Calculated properties

At the r²SCAN on HSE06 geometries level, the complex formed by a Mg atom occupying an Al lattice site and an O atom occupying a N lattice site in AlN (charge +1, spin 1/2, about Cs symmetry, nucleus: Mg with 3 N at 1.98 to 2.21 Å and 1 O at 2.02 Å, part of the defect, 2.21 Å from the atom with the most spin) (remark: the sign means little, as η is near 1) shows a ²⁵Mg nuclear quadrupole coupling constant of -16.0 MHz.

At the r²SCAN on HSE06 geometries level, Mg on Si's site next to Mg on Si's site in 4H-SiC (space group P63mc) (4H polytype, charge -1, spin 3/2, on the hexagonal site of Si and the quasi-cubic site of Si, about C1 symmetry, nucleus: Mg with 4 C at 2.05 to 2.15 Å, part of the defect, 2.09 Å from the atom with the most spin) shows a ²⁵Mg nuclear quadrupole coupling constant of -11.7 MHz and an atomic spin population (Voronoi partitioning) of 0.070 electrons.

At the DD-PBE0 on HSE06 geometries level, a Pd atom occupying a Mg lattice site in MgO (charge -1, spin 1/2, about D4h symmetry, nucleus: Mg with 6 O at 1.99 to 2.12 Å, 4.23 Å from the atom with the most spin, mean of 4 alike) shows a ²⁵Mg nuclear quadrupole coupling constant of -5.53 MHz and an atomic spin population (Voronoi partitioning) of 0.004 electrons.